DFT results

At the DFT (PBEsol) level, monoclinic SnSrBa₃S₅ (space group Cm, No. 8) shows a heat of formation of -1.78 eV atom⁻¹.
At the r2SCAN+rVV10 level, the (10-10) surface of LaPdPb (space group P-62m) (6.7 Å film) shows a work function φ of 2.97 eV.
At the DFT (PBEsol) level, Co substituting for Fe in YFe2O4 (space group P2/m) (1 in 8) shows a D(E) averaged from about 0.4 eV below to about 0.4 eV above EF of 0.473 states/eV per atom, a spin polarization near the Fermi level of 3.80 %, a M_tot per cell of 1.009 μB and a max. atomic spin moment ms of 3.454 μB.
According to optPBE-vdW, the (010) surface of Mg2Nb2O7 (space group C2/m) (13.1 Å film) has an ionization potential of 7.25 eV.